Computed values

[GFN1-xTB (tight binding)] GaAl4P2As3 (I-4m2, No. 119): softest optical mode frequency at q = 0 (negative if unstable) = 55.83 cm^-1
[PET-OMat-S (machine-learned potential)] Sn3SiGe4 (Cm, No. 8), under uniaxial strain of -1.5% in the [001] direction: softest optical mode frequency at q = 0 (negative if unstable) = 32.39 cm^-1
[PET-OMat-S (machine-learned potential)] NiBi2 (C2/m), +0.8% uniaxial strain along [001]: softest optical mode frequency at q = 0 (negative if unstable) = 57.04 cm^-1
[GGA-PBEsol] MoCo (P4/mmm, No. 123), (001) in-plane biaxial strain of +1%: softest optical mode frequency at q = 0 (negative if unstable) = 178.4 cm^-1
[GGA-PBEsol] YAlF6 (Fm-3m, No. 225), (001) in-plane biaxial strain of +3%: softest optical mode frequency at q = 0 (negative if unstable) = 69.22 cm^-1, average electronic part of the relative permittivity = 1.956, isotropically averaged refractive index n(λ → ∞) = 1.399, double refraction (ne − no) = -0.005
[HSE06] Sc2GeSe (R-3m, No. 166): softest optical mode frequency at q = 0 (negative if unstable) = 143.1 cm^-1
[HSE06] CoNi2Ga (P4/mmm, No. 123), under uniaxial strain of -1% in the [001] direction (remark: doubtful): softest optical mode frequency at q = 0 (negative if unstable) = 176.4 cm^-1
[SevenNet-0+D3(BJ) (machine-learned potential)] cinnabar-type HgO: softest optical mode frequency at q = 0 (negative if unstable) = 40.45 cm^-1